Calculated properties

Compound & Symmetry & Case & Functional & Remark & Substitution energy [eV] \\
\hline
ScAlTa2O8 & Imm2 & Nb substituting for Ta (site 2 of 2), 1 in 6 & PBEsol & - & 0.5 \\
rock-salt ZrC & Fm-3m & titanium substitutional on zirconium, 1 in every 16 substituted & PET-OMat-S (machine-learned potential) & - & 0.6 \\
Cd2SSe & R3m & antimony substitutional on selenium, 1 in every 7 substituted & PET-OMat-S (machine-learned potential) & - & 2.2 \\
IrWO5 & Amm2 & molybdenum substitutional on tungsten, 1 in every 4 substituted & revPBE & doubtful: it includes the strain energy of another functional's geometry & 0.5 \\
antiperovskite Y3TlC & - & gallium substitutional on thallium, 1 in every 8 substituted & LDA & doubtful: it includes the strain energy of another functional's geometry & 0.4 \\
InAlAsSb & P3m1 & Pb substituting for In, 1 in 9 & r2SCAN+rVV10 & doubtful: it includes the strain energy of another functional's geometry & 1.2 \\
GaAl4PAs4 & R3m & selenium substitutional on arsenic (site 2 of 4), 1 in every 16 substituted & PBE & doubtful & 0.4 \\
LaAuAl3 & I4mm & indium substitutional on aluminum (4-fold site), 1 in every 15 substituted & SevenNet-0 (machine-learned potential) & - & 0.4 \\
Y3InN4 & R-3m & tin substitutional on yttrium (site 1 of 2), 1 in every 12 substituted & PBEsol & - & 4.5 \\
BaMg2Al2 & Cm & mercury substitutional on aluminum (next to 3 Al and 3 Mg), 1 in every 12 substituted & PBE & - & -0.4 \\
Mg5ZnO6 & C2/m & chlorine substitutional on oxygen (next to 5 Mg and 1 Zn), 1 in every 12 substituted & r2SCAN & doubtful: it includes the strain energy of another functional's geometry & 7.0 \\
rock-salt TiC & Fm-3m & N substituting for C, 1 in 27 & PBEsol & doubtful: it includes the strain energy of another functional's geometry & -2.5 \\
Li2TaNbO6 & R3 & rhenium substitutional on tantalum, 1 in every 4 substituted & PBEsol & doubtful & 5.8 \\
La2O3 & C2/m & chlorine substitutional on oxygen (4-fold site), biaxial ε∥ = -2.4% on (10-10), doping level 1/24 & LDA & doubtful & 4.5 \\
rhombohedral Sb2Te3 & R-3m & Bi substituting for Te (3-fold site), 1 in 21 & r2SCAN+D3(BJ) & - & 0.5 \\
Ba2AlTaO6 & P4/mmm & zinc substitutional on aluminum, 1 in every 4 substituted & r2SCAN+D3(BJ) & doubtful: it includes the strain energy of another functional's geometry & 5.0 \\